Simulation summary

When ScRh$_2$PtB (P2/m, monoclinic) is calculated with HSE06, the average DOS within approximately ±0.4 eV of the Fermi level is 0.068 states/eV per atom.
When Ga substituting for Al (site 1 of 2) in InAl3P4 (P-4m2) (1 in 12) is calculated with PET-OMat-S (machine-learned potential), the energy of substitution is 0.44 eV.
We ran PBEsol on CaYCu$_2$Ga$_4$ (Amm2, orthorhombic) and found that its lowest ω$_{opt}$(Γ) (< 0 if imaginary) is 91.59 cm⁻¹.
We ran PBEsol on a (110)-oriented surface of FeCo$_2$ (C2/m, monoclinic) (13.6 Å thick) and found that its WF is 4.48 eV.
We ran vdW-DF-cx on a (101)-oriented surface of La$_2$SbO$_2$ (I4/mmm, tetragonal) (11.5 Å thick) (remark: doubtful: the cells may differ in a second way, such as a distortion that only some of them made, so their differences needn't come from the stated change) and found that its average DOS within approximately ±0.2 eV of the Fermi level is 0.102 states/eV per atom.
We ran N12 on the (11-20) surface of Zr2NiP2 (P63/mmc) (7.5 Å film) and found that its WF is 3.60 eV.
When a neutral vacancy on the P sublattice (V$_{\mathrm{P}}$) in LiBaP (P$\bar{6}$m2, hexagonal) (54-site supercell, all Δμ = 0 relative to the elemental phases) is calculated with r²SCAN+D4, the defect formation energy is 4.08 eV.
We ran BLYP on the (100) surface of Ni5Al3 (Pbam) (12.4 Å film) and found that its theoretical band gap E$_g$ is 0.00 eV.
We ran SevenNet-0 (machine-learned potential) on the (110) surface of VN (I41md) (7.5 Å film) and found that its specific surface energy is 2.17 J/m2.
When the neutral point defect V_Se (site 3 of 4) in WTiMo₂Se₈ (Imm2) (24-atom cell) is calculated with r²SCAN+rVV10, the average outward displacement of the defect's nearest neighbors is -0.030 Å and the maximum change in position of a host atom is 0.044 Å.
We ran HSE06 on a (110)-oriented surface of Mn$_2$Al (I4/mmm, tetragonal) (9.7 Å thick) and found that its theoretical band gap E$_g$ is 0.00 eV.
We ran HSE06 on a neutral In interstitial in Ir4InSe8 (I-4m2) (26-atom cell) and found that its average DOS within approximately ±0.4 eV of the Fermi level is 0.123 states/eV per atom.
We ran PBEsol on a (100)-oriented surface of Fe$_2$B (I4/mcm, tetragonal) (7.5 Å thick) and found that its specific surface energy is 3.75 J/m2.
We ran SevenNet-l3i5 (machine-learned potential) on Sb substituting for Ge (site 2 of 3) in Ca2Pt3PdGe4 (C222) (1 in 12) and found that its energy of substitution is 0.32 eV.
When a (0001)-oriented surface of PtPd$_3$Bi$_8$ (R$\bar{3}$, rhombohedral) (11.7 Å thick) is calculated with r²SCAN+SOC, the average DOS within approximately ±0.2 eV of the Fermi level is 0.450 states/eV per atom.
We ran r2SCAN on a neutral Pd-on-Au antisite in LaPdAuSn2 (P-1) (30-atom cell) and found that its average outward displacement of the defect's nearest neighbors is -0.069 Å and its maximum change in position of a host atom is 0.086 Å.